[DD-PBE0 on HSE06 geometries] cubic Y2O3 [Ia-3], Zr on Y's site next to interstitial O, charge 0, spin 1/2, on the Y site with 6 O at a mean 2.28 Å, about C1 symmetry, nucleus: Y with 7 O at 2.23 to 2.52 Å, 2.52 Å from the atom with the most spin (remark: this charge is never the stable one): net spin on the atom (in its Voronoi cell) = 0.005 electrons